Calculated properties

| compound | space group | case | theory | remark | result |
|---|---|---|---|---|---|
| Mg3GaAlN4 | Cc | neutral aluminum-on-magnesium antisite defect (site 3 of 3), supercell of 36 atoms | HSE06 hybrid DFT | - | calculated widest gap near the Fermi level 2.947 eV; calculated gap between filled and empty levels 0.000 eV |
| Ca2MnWO6 | P2_1/c | - | TM | not the ground state | calculated widest gap near the Fermi level 0.460 eV; calculated gap between filled and empty levels 0.460 eV |
| In2Ga2S3Te | P3m1 | - | r2SCAN+D4 | - | calculated widest gap near the Fermi level 0.743 eV; calculated gap between filled and empty levels 0.743 eV |
| BiGaO3 | P2_1/c | neutral vacant gallium site, supercell of 40 atoms | r2SCANh | - | calculated widest gap near the Fermi level 1.996 eV; calculated gap between filled and empty levels 0.938 eV; net spin moment of the cell 1 μB; largest spin moment on one atom 0.202 μB |